DFT results

Cu2GaS3 in Cc by r²SCAN+rVV10 → V/N 18.0 A^3/atom
CeHfO4 in C2/c, (021) face, on: cation by r2SCAN (remark: with the H2O split) → H2O adsorption energy (ΔE_ads) at a cationic metal or metalloid center -1.62 eV, ΔΔE_ads(H2O − NH3) at a metal/metalloid ion site -0.43 eV
MgZr3N4 in I4/mmm by PBEsol → shear modulus 173 GPa, elastic modulus 420 GPa
Nb36IrSi23 in Pmm2, (110) face by r2SCAN → surface energy γ 2.22 J/m²
Tc3Mn4Ga2 in P-1 by r2SCAN → bulk modulus 147 GPa
GdLu3O6 in Ibca by r2SCAN → formation enthalpy -3.82 eV/atom
Cu13Ge2 in C2/m, (510) face by r2SCAN → workfunction 4.84 eV
Ti3Se4 in P63/m, (11-20) surface by PBEsol → surface energy γ 0.80 J/m²
Cs2RbYCl6 in Fm-3m, (331) face by r2SCAN (remark: perhaps lowered by a distortion) → surface energy γ 0.20 J/m²
Cu2CdGeSeS3 in Cm, interstitial Al by the study of a defect (r²SCAN, against HSE06's band edges) → E_f(defect) at E_F = (E_V + E_C)/2 for the most favorable chemical potentials 3.78 eV, interstitial formation energy at mid-gap (elemental reference) 1.46 eV
Cu3Te2 in P4mm by r2SCAN → formation enthalpy -0.04 eV/atom
In2VO5 in Pnma by r2SCAN → mass density 6.40 g/cm^3, formation energy ΔE_cp relative to the most competing phases 9 meV/atom, energy of cohesion 5.10 eV/atom [lab value: density = 6.52 g/cm³ (single crystal, measured density)]
L10 NiPt by r2SCAN → formation enthalpy -0.13 eV/atom [lab value: Pt0.5Ni0.5 (alloy, Fm-3m): formation enthalpy = -0.09601 eV/atom (298 K, solid solution, from solid Pt and Ni)]
TbNi4B in P6/mmm by r2SCAN → mass density 9.22 g/cm^3, formation energy ΔE_cp relative to the most competing phases -23 meV/atom, electronic density of states at the Fermi level N(E_F) 0.37 per eV per atom
LiMg8Ge4 in Pm-3m by r²SCAN+rVV10 → magnetic moment per atom 0.00 μB per atom
FeCo4Ga in P3m1 by r2SCAN → formation enthalpy -0.14 eV/atom
Hf3Al3C5 in P63/mmc by r²SCAN+rVV10 → mass density 8.64 g/cm^3, formation energy ΔE_cp relative to the most competing phases -4 meV/atom, energy of cohesion 7.08 eV/atom, electronic density of states at the Fermi level N(E_F) 0.07 per eV per atom
AsSe2 in C2, (20-3) face by the study of adsorption in HSE06 (starting from r²SCAN+rVV10's structures) → ΔE_ads(CO) at the HSE06 level -0.03 eV
KBaBiWO6 in F-43m by G0W0 from r²SCAN → theoretical fundamental band gap from G₀W₀ 3.31 eV
ThZrC2 in R-3m by r2SCAN → shear modulus 110 GPa, elastic modulus 273 GPa
YRuIn5 in P4/mmm, (102) face by r2SCAN → surface energy γ 1.02 J/m²
Zr2NbC3 in Pnma by r2SCAN → elongation of the equilibrium morphology 1, degree of flatness of the equilibrium particle shape 1, average surface energy γ_avg of the Wulff particle 1.565 J/m², E_form (5 nm NP) -0.707 eV/atom, equilibrium morphology sphericity 0.81
GdCuS2 in P21/c by HSE06 → theoretical E_g^dir 2.28 eV, theoretical electronic band gap E_g with SOC included 2.28 eV, mass density 6.20 g/cm^3, formation energy ΔE_cp relative to the most competing phases -14 meV/atom
Pr2MoC2 in P42/mnm, (001) surface by r2SCAN → meta-GGA (r2SCAN) adsorption energy for *O -1.71 eV, meta-GGA (r2SCAN) adsorption energy for *C 1.51 eV, r²SCAN adsorption energy difference ΔE_C* − ΔE_O* 3.23 eV
C6Te2F12 in P21/c by r²SCAN+rVV10 → shear modulus 8 GPa, elastic modulus 20 GPa
C2ONSF in Pca21, (100) face by r²SCAN+rVV10 → surface energy γ 0.12 J/m²
HgC3NH10I3 in P21/c by HSE06 → theoretical bandgap energy 3.12 eV
TiAlSi in Cmcm, (010) face by RPBE → H adsorption energy (RPBE) 0.18 eV, RPBE-calculated adsorption energy E_ads for OH -0.378 eV, RPBE ΔΔE_ads (H − OH) 0.55 eV
PrEuPd4 in F-43m by r2SCAN → formation enthalpy -0.77 eV/atom
Ba8Sr23CaO32 in P4/mmm by PBE0 → mass density 5.25 g/cm^3, formation energy ΔE_cp relative to the most competing phases 47 meV/atom
Cu2MgSnSe4 in I-4 by the study of doping limits (r²SCAN, against HSE06's band edges) → n-type Fermi-level pinning position below the conduction band edge 0.26 eV, p-type Fermi level limit above E_v 0.24 eV
CaAg5Al7 in Imm2 by r2SCAN → magnetic moment per atom 0.00 μB per atom